Computed values

According to HSE06, Y on In's site in InAl3As4 [P-43m] (an ordered alloy) has a shortest Y–As bond length, q = 0 of 2.72 Å and an off-center distance of the Y dopant, charge state 0 of 0.02 Å.